DFT results

Q: What does HSE06 on r2SCAN geometries give for an O atom (bonded to 3 In and 1 Zn at 2.07 to 2.17 Å) in amorphous InGaZnO<sub>4</sub> (pristine structure from quench run 7) (remark: such values missed their lab check; a learned potential made the glass)?
A: The quadrupole coupling C_Q of ¹⁷O is -2.06 MHz.